1. Pt2GeSi (space group Pmn21, No. 31), (100) slab, 7.3-Å-thick slab: PBEsol γ_surf 1.53 J/m^2
2. MoSi3C4 (space group P3m1, No. 156), neutral silicon antisite on the molybdenum site, 32-atom supercell, referenced to the pure elements: PBE (remark: doubtful: it includes the strain energy of another functional's geometry) energy of formation -0.42 eV
3. Cd3Se2Te (space group P-3m1, No. 164): LDA DOS within ~0.4 eV of E_F 0.268 states/eV per atom
4. HfNbZrTiO8 (space group Pm, No. 6): PBEsol largest atomic spin magnetic moment 0.376 Bohr magnetons, Hf2ZrTiO8–Nb2ZrTiO8 mixing energy (Pm endmembers as reference) -2.445 meV/atom
5. Al5PAs4 (space group Imm2, No. 44), (100) slab, 8.0-Å-thick slab: PBE calculated lowest direct bandgap 1.277 eV
6. Cd2MnS3 (space group P3m1, No. 156): r2SCAN (remark: not the ground state) largest atomic spin magnetic moment 4.270 Bohr magnetons
7. In2SeS (space group R3m, No. 160), 2D form, 4L: PBE+D3(BJ) electron band mass 0.17 m_e
8. WSiC2 (space group P3m1), Sc substituting for W (site 1 of 3), 8.33% Sc: PBE DOS within ~0.4 eV of E_F 0.348 states/eV per atom